DFT results

Ga substituting for B in Sc2Ni6B (Fm-3m) (1 in 4) was studied in PBEsol, where its substitution energy E_sub equals 1.6 eV.
Within PBEsol, F substituting for O (site 2 of 2) in ZnCr2SnO6 (R3) (1 in 24) is found to have a substitution energy E_sub of 0.8 eV.
Nb_{Zr} in tetragonal Sc3ZrSn2 (P-4m2, #115) (1 in 4) was studied in r2SCAN+D3(BJ)-ATM, where its substitution energy E_sub equals 0.5 eV.
Al_{W} in orthorhombic WP2 (1 in 12) was studied in r2SCAN, where its substitution energy E_sub equals 2.0 eV.
Ge_{Al} in monoclinic Sr2AlBiO6 (P21/c, #14) (1 in 4) was studied in PBEsol, where its substitution energy E_sub equals 3.0 eV.
Bi substituting for Sb in Ba2ScSbO6 (Fm-3m) (1 in 4) was studied in HSE06 (remark: doubtful: it includes the strain energy of another functional's geometry), where its substitution energy E_sub equals 3.0 eV.
Si substituting for Sn (site 1 of 2) in SnGe (P-4m2) (1 in 16) was studied in PBEsol, where its substitution energy E_sub equals 0.2 eV.
Within PBEsol, P_{N} (next to 2 Fe) in orthorhombic Ac2FeN3 (Immm, #71) (1 in 18) (remark: doubtful) is found to have a substitution energy E_sub of 1.0 eV.
Within r2SCAN+SOC, Mo_{Ta} in orthorhombic TaWSi (Pnma, #62) (1 in 8) is found to have a substitution energy E_sub of 0.8 eV.
Within HSE06, Mg substituting for Bi (site 1 of 2) in GeBi4Te7 (P-3m1) (1 in 12) (remark: doubtful: it includes the strain energy of another functional's geometry) is found to have a substitution energy E_sub of -0.7 eV.
Sc_{Ca} (next to 4 As and 6 Pt) in orthorhombic CaPtAs (Pmc21, #26) (1 in 8) was studied in PET-OMAD-S (machine-learned potential), where its substitution energy E_sub equals -0.4 eV.
Zr_{Pt} (site 2 of 2) in D022 VPt3 (I4/mmm, #139) (1 in 27) was studied in r2SCAN, where its substitution energy E_sub equals -1.4 eV.
Sc_{La} in cubic SrLa2O4 (Fd-3m, #227) (1 in 8) was studied in vdW-DF3-opt1, where its substitution energy E_sub equals -0.3 eV.
In substituting for Cd in SnCdSe2 (P4/mmm) (1 in 8) was studied in PBEsol, where its substitution energy E_sub equals 0.0 eV.
Within TM, Cl substituting for S (site 1 of 8) in BeCdZn2S4 (Cm) (1 in 16) (remark: doubtful: it includes the strain energy of another functional's geometry) is found to have a substitution energy E_sub of 1.0 eV.
Within r2SCAN, Re_{W} (site 5 of 5) in monoclinic W5MoIr5Cu (Pm, #6) (1 in 10) is found to have a substitution energy E_sub of -0.1 eV.